DFT results

Task: estimate the PBEsol + non-self-consistent spin-orbit coupling on rescaled r²SCAN geometries result for an isolated [111] nanowire with a diameter of 0.65 nm, made of cubic TaN (tantalum mononitride) (No. 225) (24 atoms per repeat, as Ta12N12, 300 K, current along the wire) (remark: not checked against measurements; partly reconstructed from the ideal cut; functionals differ widely on its moments; gapped, so only thermal carriers conduct and the value is very unsure).
Answer: Sharvin conductance 0.0465 G₀, Sharvin conductance per unit area 0.0109 ×10¹⁵ S/m², specific ballistic conductance (G/A) divided by its bulk value 0.0067 and σ/σ_bulk in the constant relaxation time approximation with τ = τ_bulk 0.0006

Task: estimate the rev-vdW-DF2 result for 3-layer GaSe in the AbbA-BaaB-AbbA stacking order (sites lettered from the bottom, anions in capitals) (remark: not checked against measurements; sensitive to the choice of valence shells).
Answer: per-interface interlayer cohesive energy 15.47 meV/Å²

Q: What does HISS give for Si on Ga's site with added H near the interface of Al2O3 on GaN(0001) (3.5 Å into the GaN from interface 1, the Ga face, (0001), of GaN against Al2O3) (remark: one site in one model; shallow levels aren't counted; the passivant doesn't stay bonded at the defect; its depth differs with its charge)?
A: The stable charge state at the VBM of GaN is 2 e and the equilibrium charge state with EF at the conduction band edge of GaN is 0.00 e.

Q: What does r²SCAN give for an added chlorine atom in amorphous Ta50N32O18 (in one cell, at the most stable site, with nearby atoms Ta 2.47, Ta 2.55, Ta 2.75, Ta 2.77 Å away, without zero-point energy) (remark: not checked against measurements; a cell of the glass isn't fully settled; a most stable site has a host atom moved to another place, and a lower one may have been missed; a learned potential made the glass)?
A: The solution energy per atom at the most stable site relative to Cl2 gas is -1.68 eV.